Calculated properties

PBEsol run on Ba2Pd6AlAs (R-3m), gallium at the aluminum position (Ga_Al), 1 of 4 replaced finished: substitution energy = 0.2 eV
PBEsol+DMFT run on MnBi2GeS6 (R3), neutral manganese-on-bismuth antisite defect (Mn_Bi) (site 2 of 2), 30 atoms/cell (remark: not the ground state; doubtful: the cells may differ in a second way, such as a distortion that only some of them made, so their differences needn't come from the stated change) finished: largest lasting moment of a d shell in the paramagnet = 4.684 μB, largest instantaneous moment of a d shell = 4.718 μB
HSE06 run on germanium(IV) oxide (Pnma) finished: computed smallest direct gap = 5.105 eV [experimental value: GeO2 (rutile, P42/mnm): band gap 4.68 eV]
r²SCAN+D4 run on β-diarsenic tritelluride (R-3m), cadmium at the arsenic position (Cd_As), 1 of 14 replaced (remark: doubtful: it includes the strain energy of another functional's geometry) finished: substitution energy = -0.7 eV
MS1 run on Nb13Au3 (Amm2), neutral gold-on-niobium antisite defect (Au_Nb) (site 2 of 7), Nb-rich case, periodic cell with 32 atoms (remark: doubtful: it includes the strain energy of another functional's geometry) finished: formation energy = 0.4 eV
PBEsol run on RhPt8Al2 (C2/m) finished: volume = 15 Å³ per atom
PBEsol run on TiMo2NbC4 (C2/m), (010) surface, 7.7 Å film finished: density of states within about 0.2 eV of the Fermi level = 0.613 states/eV per atom
r2SCAN run on WRuGe2 (Fm-3m) finished: lattice constant a = 6.133 Å
r2SCAN run on RbNbCl6 (11-20) surface (R-3), 9.4 Å thick finished: surface energy = 0.0 J/m²
PBEsol run on PdZn5 (P-62m) finished: bulk modulus = 120 GPa
rev-vdW-DF2 run on HfPt4Se10 (P-3m1), neutral vacancy on the selenium sublattice (V_Se) (site 3 of 5), 45 atoms/cell finished: density of states within about 0.4 eV of the Fermi level = 0.229 states/eV per atom
HSE06 run on americium(III) oxychloride (100) surface (P4/nmm), 7.9 Å thick finished: ionization potential = 5.5 eV